Computed values

| Crystal | Case | Theory | Remark | Vertical transition level relative to the valence band maximum of In0.5Ga0.5As, q = +1 → 0 [eV] | E_relax after vertical transition (+1 → 0) [eV] | Vertical transition level relative to the valence band maximum of In0.5Ga0.5As, q = 0 → +1 [eV] | E_relax after vertical transition (0 → +1) [eV] | Mass-weighted atomic displacement on charge capture or emission, ΔQ (+1/0) [amu^½ Å] |
|---|---|---|---|---|---|---|---|---|
| As vacancy near the interface of Al2O3 on cation-terminated In0.5Ga0.5As(001) | at a depth of 7.9 Å in In0.5Ga0.5As from interface 2 with Al2O3, bottom In0.5Ga0.5As(001) face with cation termination, site with bonds to 2 Ga and 2 In | hybrid DFT (HSE06) | one site in one model; one charge is only metastable; this method missed its lab check | 1.12 | 0.35 | 0.29 | 0.47 | 7.1 |